## clean (2×2) adatom-reconstructed Si(111) surface, with rest atoms, after uptake of 7.8 F atoms/nm², 1.53 nm² cell
r2SCAN+rVV10 results
remark: a rebuilt layer, which a real surface needn't reach
total number of ruptured back bonds in the cell: 8

## initially bare InP(110), after adsorbing 4.1 O per nm², 1.47 nm² cell
r2SCAN+rVV10 results
remark: a rebuilt layer, which a real surface needn't reach
total number of ruptured back bonds in the cell: 7